Simulation summary

- 2H-NbS2 in P63/mmc, sheet, 4 layers: optB88-vdW D(E) averaged from about 0.2 eV below to about 0.2 eV above EF 0.913 states/eV per atom